DFT results

Ge-Si bond breaking by acid hydrolysis (H3O⁺, aqueous) in the Ge(SiH3)(OH)2-SiH3 cluster model of SiGe (3 further explicit waters, etchant at 1 mol/L, direct path with no adduct) was studied in r2SCAN-D4/SMD//B3LYP-D4 (remark: this method missed its lab check; probably too high, as the hydronium must stay beside the bond), where its relative Gibbs energy of the pre-reactive complex (25 °C, separated reactants as zero) equals 17.1 kJ mol⁻¹, its Gibbs energy at 25 °C of the activated complex (formation of Ge–O, rupture of Ge–Si, 3 hydrogen transfers) taking the separated reactants as zero equals 182.5 kJ mol⁻¹ and its Gibbs free energy of the product complex relative to the separated reactants at 25 °C equals -0.9 kJ mol⁻¹. the SiH2(OH)-Si(GeH3)3/HF2⁻ etch reaction (SiGe cluster model, Si-Si bond breaking, aqueous) (3 further explicit waters, etchant at 1 mol/L, associative path) was studied in ωB97M-V/C-PCM//B3LYP-D4 (remark: this method missed its lab check), where its relative Gibbs energy of the pre-reactive complex (25 °C, separated reactants as zero) equals 23.7 kJ mol⁻¹, its Gibbs free energy change at 25 °C from the separated reactants to transition state 1 (Si-F bond-forming step) equals 57.6 kJ mol⁻¹, its Gibbs energy change from the separated reactants to the first intermediate (adduct) at 25 °C equals 27.8 kJ mol⁻¹, its G_rel of the second TS (Si–Si bond rupture, 25 °C, zero at the isolated reactants) equals 31.1 kJ mol⁻¹, its free energy of intermediate 2, with the bond cleaved and a new group on the centre, relative to the isolated reactants at 25 °C equals 17.0 kJ mol⁻¹ and its free energy of the H-transfer transition state TS3 relative to the isolated reactants at 25 °C equals 29.8 kJ mol⁻¹. Within ωB97M-V/C-PCM//B3LYP-D4, the hydrolysis of the Si-H bond of Si(GeH3)2(SiH3)-H (SiGe cluster model) in water (3 further explicit waters, in pure water, associative path) (remark: this method missed its lab check) is found to have a relative Gibbs energy of the pre-reactive complex (25 °C, separated reactants as zero) of 35.1 kJ mol⁻¹, a Gibbs energy of the addition intermediate at 25 °C measured from the isolated reactants of 123.6 kJ mol⁻¹, a ΔG‡ of TS2 measured from the separated reactants at 25 °C (Si–H scission and 2 H transfers) of 150.9 kJ mol⁻¹ and a Gibbs free energy of the product complex relative to the separated reactants at 25 °C of -20.6 kJ mol⁻¹. Within LC-ωPBE-D3(BJ)/SMD//B3LYP-D4, the aqueous Si(NH2)3-NHSi(CH3)3 + H3PO4 reaction (Si–N cleavage, SiCN cluster model) (3 further explicit waters, etchant at 1 mol/L, associative path) (remark: this method missed its lab check) is found to have a relative Gibbs energy of the pre-reactive complex (25 °C, separated reactants as zero) of -30.0 kJ mol⁻¹, a Gibbs free energy change at 25 °C from the separated reactants to transition state 1 (Si-O bond-forming step) of -7.1 kJ mol⁻¹, a Gibbs energy change from the separated reactants to the first intermediate (adduct) at 25 °C of -18.7 kJ mol⁻¹, a G(INT2, adduct) − G(separated reactants) at 25 °C of -57.1 kJ mol⁻¹, a free energy of adduct intermediate IM3 with respect to the isolated reactants at 25 °C of -72.2 kJ mol⁻¹ and a TS4 Gibbs energy ΔG referenced to the separate reactants at 25 °C (transfer of hydrogen) of -64.3 kJ mol⁻¹.